rhombohedral gallium aluminum nitride (GaAlN2) (R3m), +1% biaxial strain in the (11-20) plane / HSE06@PBE / theoretical minimum direct band gap 3.821 eV